DFT results

* Zn2SnCdTe4 (space group I-4, No. 82), biaxially strained by -0.75% in the (001) plane: HSE06 hybrid DFT calculated electronic band gap 0.93 eV
* AuPd5 (space group P4/mmm, No. 123): DFT-LDA calculated electronic band gap 0.00 eV
* CoV2 (space group I4/mcm, No. 140): r2SCAN meta-GGA calculated electronic band gap 0.00 eV
* SnS2 (tin disulfide) (space group Fd-3m, No. 227): B1WC calculated electronic band gap 2.20 eV; vs experiment: SnS2 (CdI2 type, P-3m1): band gap 2.22 eV (single crystal, 300 K, indirect, allowed transitions, optical absorption)